formula  space group  case  theory  formation enthalpy [eV]
AuMg2Y  F-43m  neutral Vac_Y, 32-atom simulation cell, with respect to the elemental phases  PET-OMat-S (machine-learned potential)  -0.68
Ba3Sc2Sb4  C2/m  neutral Ba vacancy (12-fold site), 36-atom cell, from the pure elements  r2SCAN  3.56